Simulation summary

formula & symmetry & functional & result \\
\hline
YMoO3 & Pnma & HSE06+D3 & theoretical energy gap 2.57 eV \\
Ti2Nb2C3 & R-3m & r2SCAN & shear modulus 154 GPa; Young's modulus 382 GPa \\
FeS2O6 & P-1 & Boltzmann equation in r2SCAN+U & relative contribution of phonon coherences to the lattice thermal conductivity at 300 K (BTE, r2SCAN+U) 15.05 %; average frequency-normalised phonon broadening at 300 K at the r2SCAN+U level 3.8 % \\
TlBiP2Se6 & P21/c & r2SCAN+rVV10 & bulk modulus 26 GPa \\